DFT results

| crystal | space group | functional | result |
|---|---|---|---|
| Bi1 In1 O2 | P63/mmc | hybrid DFT (HSE06) | calculated E_g^SOC 0.00 eV |
| La1 O6 Ru1 Sr2 | P21/c | DFT (r2SCAN) | average Bader volume per Sr atom 16.9 Å³; average Bader volume per La atom 17.9 Å³; average Bader volume per Ru atom 9.9 Å³; average Bader volume per O atom 14.2 Å³ |